We ran r²SCAN on ScRhAu4 [C2/m] and found that its states at the Fermi level per eV per atom of its element (Sc 3d) is 0.65, its states at the Fermi level per eV per atom of its element (Rh 4d) is 1.17 and its states at the Fermi level per eV per atom of its element (Au 5d) is 0.11.
When La5MgZn6 [Immm] is calculated with r²SCAN, the states at the Fermi level per eV per atom of its element (La 5d) is 1.22, the states at the Fermi level per eV per atom of its element (La 4f) is 0.11 and the states at the Fermi level per eV per atom of its element (Zn 3d) is 0.014.
When TlIn2PaSe4 [P2/m] is calculated with r2SCAN+rVV10, the states at the Fermi level per eV per atom of its element (Se 4p) is 0.14.
When Sc6AsSe2S3 [C2/m] is calculated with r²SCAN, the states at the Fermi level per eV per atom of its element (Sc 3d) is 0.76, the states at the Fermi level per eV per atom of its element (As 4s) is 0.003, the states at the Fermi level per eV per atom of its element (As 4p) is 0.077, the states at the Fermi level per eV per atom of its element (Se 4p) is 0.068 and the states at the Fermi level per eV per atom of its element (S 3p) is 0.038.
When Ba4ZnIn3 [P4/mmm] is calculated with r²SCAN, the states at the Fermi level per eV per atom of its element (Ba 5d) is 0.59, the states at the Fermi level per eV per atom of its element (Zn 3d) is 0.003, the states at the Fermi level per eV per atom of its element (In 5s) is 0.047 and the states at the Fermi level per eV per atom of its element (In 5p) is 0.93.
We ran r²SCAN on Gd3NiPdAgIn3 [P-6] and found that its states at the Fermi level per eV per atom of its element (In 5p) is 0.61.
We ran r²SCAN on La2Ag3AuSn4 [P-4m2] and found that its states at the Fermi level per eV per atom of its element (La 5d) is 0.67, its states at the Fermi level per eV per atom of its element (La 4f) is 0.13, its states at the Fermi level per eV per atom of its element (Ag 4d) is 0.078, its states at the Fermi level per eV per atom of its element (Au 5d) is 0.12, its states at the Fermi level per eV per atom of its element (Sn 5s) is 0.049 and its states at the Fermi level per eV per atom of its element (Sn 5p) is 0.44.
We ran r²SCAN on Ir3Ge2 [Cmcm] and found that its states at the Fermi level per eV per atom of its element (Ir 5d) is 0.39, its states at the Fermi level per eV per atom of its element (Ge 4s) is 0.016 and its states at the Fermi level per eV per atom of its element (Ge 4p) is 0.10.
We ran r²SCAN on La5Ni2Cu5 [C2/m] and found that its states at the Fermi level per eV per atom of its element (La 5d) is 1.08, its states at the Fermi level per eV per atom of its element (La 4f) is 0.10, its states at the Fermi level per eV per atom of its element (Ni 3d) is 0.38 and its states at the Fermi level per eV per atom of its element (Cu 3d) is 0.088.
We ran r²SCAN on YRh3P [I4mm] and found that its states at the Fermi level per eV per atom of its element (Y 4d) is 0.18, its states at the Fermi level per eV per atom of its element (Rh 4d) is 0.45 and its states at the Fermi level per eV per atom of its element (P 3p) is 0.21.
When EuPd2(SO4)4 [C2/m] is calculated with r²SCAN, the states at the Fermi level per eV per atom of its element (Eu 5d) is 0.005, the states at the Fermi level per eV per atom of its element (Eu 4f) is 4.95, the states at the Fermi level per eV per atom of its element (Pd 4d) is 1.19, the states at the Fermi level per eV per atom of its element (S 3p) is 0.006 and the states at the Fermi level per eV per atom of its element (O 2p) is 0.15.
When MAX-phase Ti2GaN is calculated with r²SCAN, the states at the Fermi level per eV per atom of its element (Ti 3d) is 0.70, the states at the Fermi level per eV per atom of its element (Ga 4s) is 0.007, the states at the Fermi level per eV per atom of its element (Ga 4p) is 0.14 and the states at the Fermi level per eV per atom of its element (N 2p) is 0.033.